When solid Ru(tfac)2(CO)2 (molecular crystal, space group P-1, 2 formula units per primitive cell, an ordered model of a disordered crystal) is calculated with rev-vdW-DF2 (remark: this method missed its lab check on differences between like compounds; melting and decomposition are ignored; this method overstates metal-organics' vapor pressures, on average over tenfold; this functional's sublimation energies depend on the pseudopotentials), the log10 of the vapor pressure in Pa (0 °C) is -1.3, the log10 of the vapor pressure in Pa (25 °C) is 0.3, the log10 of the vapor pressure in Pa (50 °C) is 1.7, the log10 of the vapor pressure in Pa (100 °C) is 3.8 and the sublimation temperature at a vapor pressure of 1 Torr is 333 K. We ran r2SCAN-D4//rev-vdW-DF2 on solid Al(C7H9N)Cl3 (C7H9N has SMILES Cc1cncc(C)c1) (molecular crystal, space group P-1, 2 formula units per primitive cell, hypothetical packing copied from the Ga analogue) (remark: the same calculation in rev-vdW-DF2 missed its lab check on differences between like compounds; melting and decomposition are ignored; this method overstates metal-organics' vapor pressures, on average over tenfold; a very soft mode may overstate the entropy and pressure) and found that its log10 of the vapor pressure in Pa (25 °C) is -2.3, its log10 of the vapor pressure in Pa (100 °C) is 1.5, its log10 of the vapor pressure in Pa (150 °C) is 3.3, its log10 of the vapor pressure in Pa (200 °C) is 4.7 and its sublimation temperature at a vapor pressure of 1 Torr is 388 K. When solid Ru(C5H4Me)2 (molecular crystal, space group P21/c, 4 formula units per primitive cell, hypothetical packing copied from the Fe analogue) is calculated with PBE0-D4//rev-vdW-DF2 (remark: the same calculation in rev-vdW-DF2 missed its lab check on differences between like compounds; melting and decomposition are ignored; this method overstates metal-organics' vapor pressures, on average over tenfold), the log10 of the vapor pressure in Pa (25 °C) is 1.6, the log10 of the vapor pressure in Pa (75 °C) is 3.6, the log10 of the vapor pressure in Pa (125 °C) is 5.1 and the sublimation temperature at a vapor pressure of 1 Torr is 309 K. When solid Fe(C5H5)2 (molecular crystal, space group P21/c, 2 formula units per primitive cell) is calculated with r2SCAN+rVV10//rev-vdW-DF2 (remark: the same calculation in rev-vdW-DF2 missed its lab check on differences between like compounds; melting and decomposition are ignored), the log10 of the vapor pressure in Pa (0 °C) is -0.7, the log10 of the vapor pressure in Pa (25 °C) is 0.5, the log10 of the vapor pressure in Pa (50 °C) is 1.5, the log10 of the vapor pressure in Pa (100 °C) is 3.2 and the sublimation temperature at a vapor pressure of 1 Torr is 339 K. We ran rev-vdW-DF2 on solid W(acac)(OMe)3O (molecular crystal, space group P21/c, 4 formula units per primitive cell) (remark: this method missed its lab check on differences between like compounds; melting and decomposition are ignored; this method overstates metal-organics' vapor pressures, on average over tenfold; this functional's sublimation energies depend on the pseudopotentials) and found that its log10 of the vapor pressure in Pa (25 °C) is -3.4, its log10 of the vapor pressure in Pa (75 °C) is -0.3, its log10 of the vapor pressure in Pa (125 °C) is 1.9, its log10 of the vapor pressure in Pa (175 °C) is 3.6 and its sublimation temperature at a vapor pressure of 1 Torr is 404 K. When solid Zr(C8H13O3)4 (C8H13O3 has SMILES CC([O-])=CC(=O)OC(C)(C)C) (molecular crystal, space group I41/a, 2 formula units per primitive cell) is calculated with PBE0-D4//rev-vdW-DF2 (remark: the same calculation in rev-vdW-DF2 missed its lab check on differences between like compounds; melting and decomposition are ignored; this method overstates metal-organics' vapor pressures, on average over tenfold; a very soft mode may overstate the entropy and pressure), the log10 of the vapor pressure in Pa (25 °C) is -6.4, the log10 of the vapor pressure in Pa (200 °C) is 4.0, the log10 of the vapor pressure in Pa (250 °C) is 5.7, the log10 of the vapor pressure in Pa (300 °C) is 7.1 and the sublimation temperature at a vapor pressure of 1 Torr is 428 K. We ran PBE0-D4//rev-vdW-DF2 on solid Zn2(C5Me5)2 (molecular crystal, space group P-1, 2 formula units per primitive cell) (remark: the same calculation in rev-vdW-DF2 missed its lab check on differences between like compounds; melting and decomposition are ignored; this method overstates metal-organics' vapor pressures, on average over tenfold; a very soft mode may overstate the entropy and pressure) and found that its log10 of the vapor pressure in Pa (25 °C) is -1.3, its log10 of the vapor pressure in Pa (100 °C) is 2.7, its log10 of the vapor pressure in Pa (150 °C) is 4.5, its log10 of the vapor pressure in Pa (200 °C) is 5.9 and its sublimation temperature at a vapor pressure of 1 Torr is 361 K. When solid Zn(tmeda)Cl2 (molecular crystal, space group P21/c, 4 formula units per primitive cell) is calculated with r2SCAN-D4//rev-vdW-DF2 (remark: the same calculation in rev-vdW-DF2 missed its lab check on differences between like compounds; melting and decomposition are ignored; this method overstates metal-organics' vapor pressures, on average over tenfold), the log10 of the vapor pressure in Pa (25 °C) is -4.5, the log10 of the vapor pressure in Pa (150 °C) is 1.4, the log10 of the vapor pressure in Pa (200 °C) is 2.9, the log10 of the vapor pressure in Pa (250 °C) is 4.0 and the sublimation temperature at a vapor pressure of 1 Torr is 447 K. When solid Sn(C14H22N2) (molecular crystal, space group Cmcm, 2 formula units per primitive cell) is calculated with PBE0-D4//rev-vdW-DF2 (remark: the same calculation in rev-vdW-DF2 missed its lab check on differences between like compounds; melting and decomposition are ignored; this method overstates metal-organics' vapor pressures, on average over tenfold), the log10 of the vapor pressure in Pa (25 °C) is -4.4, the log10 of the vapor pressure in Pa (100 °C) is -0.4, the log10 of the vapor pressure in Pa (150 °C) is 1.4, the log10 of the vapor pressure in Pa (200 °C) is 2.9 and the sublimation temperature at a vapor pressure of 1 Torr is 445 K. We ran r2SCAN+rVV10//rev-vdW-DF2 on solid Ti2(OiPr)6Cl2 (molecular crystal, space group P43212, 4 formula units per primitive cell) (remark: the same calculation in rev-vdW-DF2 missed its lab check on differences between like compounds; melting and decomposition are ignored; a very soft mode may overstate the entropy and pressure) and found that its log10 of the vapor pressure in Pa (0 °C) is -3.5, its log10 of the vapor pressure in Pa (25 °C) is -1.5, its log10 of the vapor pressure in Pa (50 °C) is 0.1, its log10 of the vapor pressure in Pa (100 °C) is 2.7 and its sublimation temperature at a vapor pressure of 1 Torr is 361 K. We ran rev-vdW-DF2 on solid Ni(C7H14NS2)2 (C7H14NS2 has SMILES CCCCN(CC)C(=S)[S-]) (molecular crystal, space group P21/c, 2 formula units per primitive cell) (remark: this method missed its lab check on differences between like compounds; melting and decomposition are ignored; this method overstates metal-organics' vapor pressures, on average over tenfold; a very soft mode may overstate the entropy and pressure; this functional's sublimation energies depend on the pseudopotentials) and found that its log10 of the vapor pressure in Pa (25 °C) is -12.3, its log10 of the vapor pressure in Pa (200 °C) is 0.0, its log10 of the vapor pressure in Pa (250 °C) is 2.0, its log10 of the vapor pressure in Pa (300 °C) is 3.6 and its sublimation temperature at a vapor pressure of 1 Torr is 527 K. We ran r2SCAN+rVV10//rev-vdW-DF2 on solid B3N3H3Br3 (SMILES BrB1NB(Br)NB(Br)N1) (molecular crystal, space group Pnma, 4 formula units per primitive cell) (remark: the same calculation in rev-vdW-DF2 missed its lab check on differences between like compounds; melting and decomposition are ignored) and found that its log10 of the vapor pressure in Pa (25 °C) is -1.1, its log10 of the vapor pressure in Pa (50 °C) is 0.1, its log10 of the vapor pressure in Pa (100 °C) is 2.1, its log10 of the vapor pressure in Pa (150 °C) is 3.5 and its sublimation temperature at a vapor pressure of 1 Torr is 375 K.